Calculated properties

With DFT-PBEsol, we obtain for LuB$_{6}$ (lutetium hexaboride) (space group Pm$\bar{3}$m) a crystal density of 5.958 g/cm³, an average nearest-neighbor distance of 1.805 Å, a unit cell dimension a of 4.058 Å and a mean bond length between the Lu site and its 24 nearest neighbours of 2.980 Å. Measurements on it find a density of 5.74 g/cm³ (X-ray) and a = 4.11 Å (cubic, CsCl type).